gas-phase ligand exchange Rh(acac)(cod) + AlI3 → Rh(cod)I + Al(acac)I2, acac: acetylacetonate, cod: 1,5-cyclooctadiene | ωB97X-D3(BJ) | distance between the Rh and O atoms of the reacting bond in the first reactant: 2.05 Å | Mayer bond order in reactant 1 of the Rh–O bond involved in the reaction: 0.70 | Hirshfeld charge of Rh in the first reactant: 0.34 e | r(Al-I) for the reacting bond of reactant 2: 2.43 Å | Mayer bond order in reactant 2 of the Al–I bond involved in the reaction: 1.29 | Hirshfeld charge on Al in the second reactant: 0.35 e
the gas-phase protolysis Rh(hfac)(CO)2 + (CH3)3CNH2 → Rh((CH3)3CNH)(CO)2 + Hhfac, Hhfac: hexafluoroacetylacetone (enol), hfac: hexafluoroacetylacetonate | ωB97X-D3(BJ) | distance between the Rh and O atoms of the reacting bond in the first reactant: 2.05 Å | Mayer bond order in reactant 1 of the Rh–O bond involved in the reaction: 0.74 | Hirshfeld charge of Rh in the first reactant: 0.25 e | r(H-N) for the reacting bond of reactant 2: 1.02 Å | Mayer bond order in reactant 2 of the H–N bond involved in the reaction: 0.99
gas-phase oxygen transfer Rh(MeCp) + N2O → RhO(MeCp) + N2 | ωB97X-D3(BJ) | new Rh–O bond length in the first product: 1.71 Å | MBO(Rh–O) for the new bond in the first product: 1.70 | Hirshfeld charge of Rh in the first product: 0.36 e